DFT-r2SCAN gives interstitial hydrogen in amorphous indium germanium oxide (In:Ge = 5:1) (155-atom sample no. 1, Fermi level at the conduction band minimum, against ½H2) (remark: a learned potential made the glass; not checked against measurements; the trap may ionise in a larger cell) a minimum E_form over sites (q = -1, hydroxyl next to 2 trapped electrons) of 0.58 eV.
rev-vdW-DF2 gives scission of surface-bound MoO(CH₂CHCH₂) into surface-bound MoO and CH₂CHCH₂ on Mo(111) (remark: this method puts whole depositions too far uphill) an energy change of the surface reaction, each species adsorbed on its own of 0.24 eV.
r²SCAN+rVV10 on rev-vdW-DF2 geometries gives an ordered monolayer of the phosphonic acid C4H11O3P (R-PO(OH)2 → RPO3H* + H*, R = butyl, H* on a surface anion) on clean (100) facet of MgO (4.55 molecules per nm², 2 per cell) (remark: not checked against measurements; protons moved, so the layer isn't quite the equation's product; the molecules pull a cation off the surface, and may etch it) a SAM formation energy per molecule vs the unfunctionalized surface and gas-phase precursor (negative if exothermic) of -3.10 eV.
r²SCAN-D4//ωB97X-D3(BJ) predicts that the protonolysis channel of the gas-phase Co(CH₂CHCH₂)(CO)₃ + (CH₃)₃CNH₂ reaction leading to Co((CH₃)₃CNH)(CO)₃ + CH₃CHCH₂ (remark: the same calculation in ωB97M-V missed its lab check on activation energies) has a TS enthalpy relative to isolated reactants (triplet surface, T = 298 K) of 163.0 kJ/mol.